With HSE06@PBE, we obtain for the (100) surface of ordered Ge0.5Si0.5O2 (P-421m) (thickness t = 8.6 Å) a calculated smallest valence-to-conduction band gap at the same k-point of 4.794 eV.
Calculations on ordered Hf0.5Zr0.5Se3 (Pm) with PBE+D3(BJ) yield a formation energy from the elements of -1.06 eV atom⁻¹.
Calculations on the (110) surface of rock-salt lithium hydride (thickness t = 9.9 Å) with PBE yield a surface energy σ of 0.81 J m⁻².
With LDA, we obtain for the (100) surface of Cd2HgTe3 (I-4m2) (thickness t = 4.7 Å) an ionization potential of 5.45 eV.
Calculations on a S dopant on a N site (S_N) (site 2 of 2) in ScAl5N6 (C2/m) (site fraction 1/18) with r2SCAN (remark: doubtful) yield a net μ_spin per cell of 0.257 μB and a maximum atom-resolved spin moment of 0.076 μB.
Calculations on a neutral Pt-site vacancy (V_Pt) in IrPtGeSi (Pmc21) (periodic cell with 32 atoms) with PBE yield a DOS within ~0.4 eV of EF of 0.215 states/eV per atom.
With WC, we obtain for CsK3Cl4 (R-3m) a calculated smallest valence-to-conduction band gap at the same k-point of 5.018 eV.
With r2SCAN, we obtain for the (110) surface of aluminum antimonide (F-43m) (thickness t = 10.9 Å) (remark: doubtful: it includes the strain energy of another functional's geometry) a surface energy σ of 0.66 J m⁻².
Calculations on Hf2AuAl3 (R-3m) with r2SCAN yield a DOS within ~0.4 eV of EF of 0.574 states/eV per atom.
With PBEsol, we obtain for the (100) surface of YCuCoP2 (I-4m2) (5.8 Å film) a DOS within ~0.2 eV of EF of 0.728 states/eV per atom.
Calculations on LaPt2GeSi (Pmm2) with PBEsol yield a lowest Γ-point phonon frequency excluding acoustic modes (imaginary reported as negative) of 41.84 cm⁻¹.
With PBEsol, we obtain for ordered Si1.5Ge0.5C (P21) an avg. distance from Ge to its 4 NNs of 2.325 angstrom.
Calculations on the (100) surface of HgLiTe (Pnma) (thickness t = 11.8 Å) with PBEsol (remark: doubtful: the cells may differ in a second way, such as a distortion that only some of them made, so their differences needn't come from the stated change) yield a surface energy σ of 0.32 J m⁻².
Calculations on the (11-20) surface of CuAlTe2 (R-3m) (6.0 Å film) with PBE yield a DOS within ~0.2 eV of EF of 0.409 states/eV per atom.
Calculations on Sn2Si5C5 (Cm) with r2SCAN yield a formation energy from the elements of 0.66 eV atom⁻¹.
Calculations on Ag6AsPO8 (P23) with TPSS (remark: doubtful: it includes the strain energy of another functional's geometry) yield a formation energy from the elements of -0.78 eV atom⁻¹.